{"formula": "La4N2S3", "sg": "C2/m", "case": "at 300 K", "xc": "r²SCAN+rVV10", "cutoff frequency for 50% of the phonon heat transport in 100 nm grains [1/cm]": 66, "cutoff frequency for 90% of the phonon heat transport in 100 nm grains [1/cm]": 149}
{"formula": "L12 ScAl3", "sg": "Pm-3m", "case": "Al 2p core level, reference: aluminium, in space group 225", "xc": "DFT (r2SCAN)", "electron binding energy with the Fermi level taken as zero [eV]": 72.39, "core-level shift [eV]": -0.31, "ΔBE (initial-state contribution) [eV]": -0.32, "final-state part of the XPS binding energy shift [eV]": 0.02}
{"formula": "Sn3As2Te2S4", "sg": "R-3m", "xc": "r²SCAN with spin–orbit coupling", "remark": "The undoped crystal's own electrons and holes change the coefficient by 10 μV/K or more up to 10¹⁸ per cm³ at 300 K, up to 10¹⁹ at 600 K and up to 10²⁰ at 900 K, and the second set's often at heavier doping and lower temperature too. Those values hang on the gap, and on giving electrons and holes the same relaxation time. r2SCAN usually makes a gap too narrow. HSE06 gives these bands a gap of 0.18 eV", "relaxation-time-normalized electrical conductivity of the undoped crystal at room temperature [×10¹⁸ per Ω m s]": 0.27, "relaxation-time-normalized electrical conductivity of the undoped crystal at 600 K [×10¹⁸ per Ω m s]": 1.9, "relaxation-time-normalized electrical conductivity of the undoped crystal at 900 K [×10¹⁸ per Ω m s]": 5.0}
{"formula": "SnSiP3", "sg": "Pnma", "case": "free holes", "xc": "r²SCAN with spin–orbit coupling", "remark": "The undoped crystal's own electrons and holes change the coefficient by 10 μV/K or more up to 10²¹ per cm³ at 300 K, up to 10²¹ at 600 K and up to 10²¹ at 900 K, and the second set's often at heavier doping and lower temperature too. Those values, of which some even have their sign reversed, hang on the overlap, and on giving electrons and holes the same relaxation time. r2SCAN can close a real gap. HSE06 gives these bands no gap", "Seebeck coefficient S at T = 900 K and doping concentration 1e+18 cm⁻³ [μV K⁻¹]": -4, "Seebeck coefficient S at T = 900 K and doping concentration 1e+19 cm⁻³ [μV K⁻¹]": -4, "Seebeck coefficient S at T = 900 K and doping concentration 1e+20 cm⁻³ [μV K⁻¹]": -4, "Seebeck coefficient S at T = 900 K and doping concentration 1e+21 cm⁻³ [μV K⁻¹]": -6}
{"formula": "Sr2CaMoO6", "sg": "Pmmn", "case": "conduction electrons", "xc": "HSE06 with spin–orbit coupling", "peak relaxation-time-normalized power factor at room temperature [×10¹⁰ W/(m K² s)]": 15, "peak relaxation-time-normalized power factor at 600 K [×10¹⁰ W/(m K² s)]": 40, "peak relaxation-time-normalized power factor at 900 K [×10¹⁰ W/(m K² s)]": 55}
{"formula": "Na2Cu2TeO6", "sg": "C2/m", "xc": "DFT (r2SCAN)", "net magnetization [μ_B/atom]": 0.00}
{"formula": "sodium cyanate", "sg": "R3m", "xc": "DFT (r2SCAN)", "electron Fröhlich parameter α_e": 3.32, "electron polaron stabilization energy [meV]": 146, "electron polaron mass [m_e]": 1.4, "α_h": 7.54, "mean energy of the longitudinal polar phonons [meV]": 41}
{"formula": "LuAP", "sg": "Pnma", "xc": "hybrid DFT (HSE06)", "ε_∞": 3.69, "optical index n": 1.92, "optical anisotropy Δn": 0.029, "reflectivity below the band gap": 0.099, "electronic contribution to the polarizability [Å³ per formula unit]": 5.60, "lab value": "refractive index 1.94 (298 K, Ce-activated)"}